zirconium nitride (Zr2N) in P42/mnm, #136, under uniaxial strain of +3.6% in the [001] direction, other dimensions fixed by optB88-vdW -> mean density of states in a window of roughly ±0.2 eV centred on EF 0.547 states/eV per atom
GaAl2BAs4 in Cm by SevenNet-l3i5 (machine-learned potential) -> E_form -0.22 eV/atom